Computed values

According to rev-vdW-DF2, the step in which adsorbed Ru(CH₂CHCHCH₂) and adsorbed O react to give adsorbed Ru(CH₂CHCCH₂) and adsorbed OH on Ru(10-15) (remark: this method puts whole depositions too far uphill) has a ΔEr (each adsorbed species calculated separately) of 0.53 eV. At the optB88-vdW//rev-vdW-DF2 level, the reaction Mo((CH3)3CN)* → Mo* + (CH3)3CN* on Mo(110) precovered with 10.7 O per nm² (cell cross-section 1.12 nm^2) (remark: this method puts whole depositions too far uphill; the layer rearranges into a higher form than its reference, and a lower one may exist; the layer has a lower arrangement that the search missed) shows a ΔEr (each adsorbed species calculated separately) of -0.48 eV.